DFT results

r2SCAN gives LaPd5Ag2 (I4/mmm) an interband ε2 (0.5 eV) of 6.2, an interband ε2 (0.75 eV) of 18, an interband ε2 (1 eV) of 39, an interband ε2 (1.25 eV) of 40, an interband ε2 (1.5 eV) of 28 and an interband ε2 (2 eV) of 23.

r2SCAN gives YSc2RhPd2Sn3 (Amm2) an interband ε2 (3 eV) of 18 and an interband ε2 (5 eV) of 8.1.